DFT results

PET-OMat-S (machine-learned potential) run on Ca8Sn3GeP8 (P1) (remark: without LO-TO splitting) finished: highest zone-center phonon = 305 cm⁻¹
GGA-PBEsol run on ordered Mg₀.₂₅Zn₀.₇₅Ni (P4/mmm) (remark: without LO-TO splitting) finished: highest zone-center phonon = 337 cm⁻¹
SevenNet-0 (machine-learned potential) run on Mo₂Co (I4/mcm) (remark: without LO-TO splitting) finished: highest zone-center phonon = 255 cm⁻¹
HSE06+D3 run on C₄F₆ (R3̄m), under biaxial strain of +1% in the (0001) plane (remark: without LO-TO splitting) finished: highest zone-center phonon = 2441 cm⁻¹